Simulation summary

1. MgZn₅O₆ (space group R3, rhombohedral), -3% biaxial strain in the (10-10) plane: DFT (PBEsol) length of lattice vector c 15.16 Å, D_calc 5.351 g/cc, average nearest-neighbor distance 1.957 Å, d_min(Mg–first shell) 1.952 Å, d_max from Mg to its first coordination shell 1.960 Å, relative change in the (10-10) interplanar spacing 3.655 %
2. Zr4ZnGeC2 (space group P-6m2), -2.4% uniaxial strain along [11-20]: DFT (PBE) length of lattice vector c 14.18 Å, D_calc 6.531 g/cc, average nearest-neighbor distance 2.451 Å, d_min(C–first shell) 2.279 Å, d_max from C to its first coordination shell 2.320 Å, strain averaged over the two transverse directions 0.665 %
3. LiNbO3-type lithium tantalate: DFT (PBEsol) (remark: doubtful) length of lattice vector c 13.78 Å [measured: a = 5.154, c = 13.781 Å (single crystal, 298 K, congruent composition)]
4. WMoO6 (space group P4mm), +1.6% uniaxial strain along [100]: DFT (PBE) length of lattice vector c 4.079 Å, D_calc 5.371 g/cc, average nearest-neighbor distance 1.820 Å, d_min(O–first shell) 1.711 Å, d_max from O to its first coordination shell 1.913 Å, strain averaged over the two transverse directions -0.689 %